First-principles data

Formula  Symmetry  Case  expt.  Functional  Result
fluorite-type NiSi$_{2}$  -  Mn$_{\mathrm{Ni}}$ center, 1 out of 8  -  DFT (PBEsol)  lattice parameter along the a axis 5.373 Å; mean dopant-site bond length (CN = 8) 2.286 Å; relative variation of the volume per atom -0.958 %
Hf$_{3}$Si$_{2}$  P4/mbm  -  a = 7, c = 3.671 Å (U3Si2 type)  DFT (r2SCAN)  lattice parameter along the a axis 6.993 Å; unit-cell edge length c 3.659 Å
Ni$_{2}$TlS$_{2}$  I4/mmm  Se$_{\mathrm{S}}$ center, 1 out of 10  -  DFT (PBEsol)  lattice parameter along the a axis 3.723 Å; unit-cell edge length c 12.62 Å; mean dopant-site bond length (CN = 4) 2.377 Å; relative variation of the volume per atom 1.014 %
Ge2Sb4SeTe7  Cm  -  -  rev-vdW-DF2  lattice parameter along the a axis 27.36 Å; lattice constant b 4.251 Å; unit-cell edge length c 7.370 Å; D$_{calc}$ 6.243 g/cc; mean distance to the closest neighbouring atom 2.948 Å; β (conventional cell) 95.16 deg
TaW$_{3}$S$_{4}$Se$_{4}$  P3m1  Al$_{\mathrm{W}}$ center (site 1 of 3), 1 out of 9  -  PBE+D3(BJ)  lattice parameter along the a axis 3.267 Å; unit-cell edge length c 24.81 Å; mean dopant-site bond length (CN = 6) 2.560 Å; relative variation of the volume per atom 0.884 %
CuCrO$_{2}$  C2/m  -  -  DFT (PBEsol)  lattice parameter along the a axis 4.931 Å; lattice constant b 2.958 Å; unit-cell edge length c 5.961 Å
NbSnTe$_{4}$  P2/m  In$_{\mathrm{Sn}}$ center, 1 out of 4  -  PBE+D3(BJ)  lattice parameter along the a axis 6.232 Å; lattice constant b 3.745 Å; unit-cell edge length c 7.425 Å; mean dopant-site bond length (CN = 6) 2.988 Å; relative variation of the volume per atom -0.268 %
TaMoS$_{2}$Se$_{2}$  -  sheet  -  DFT (PBE)  lattice parameter along the a axis 3.345 Å; lattice constant b 5.787 Å; vertical height h between the lowest and highest atoms 3.354 Å